Calculated properties

Within MACE-MPA-0 (machine-learned potential), PtCo (#221) (remark: doubtful: the cell is unstable against strain in DFT) is found to have a c11 of 133.9 GPa, a c12 of 254.9 GPa and a c44 of 134.5 GPa.

Within GGA-PBE, SnCoAg2 (#225) (remark: doubtful: the run may have ended in a false, metastable or unconverged electronic or spin state) is found to have a lattice parameter along the a axis of 6.572 Å, a ρ of 9.204 g/cm³ and a mean nearest-neighbor separation of 2.846 Å.